When the conversion of HOCl and SiH2(OH)(GeH3) to HCl and SiH2(OH)(OGeH3) in an aqueous medium (in pure water, 1 M undissociated molecules, continuum solvation only) is calculated with PBE0-D3(BJ)/SMD//B3LYP-D4 (remark: checked against only a few measurements), the free-energy change ΔG from reactants to products at 25 °C is -356.3 kJ/mol.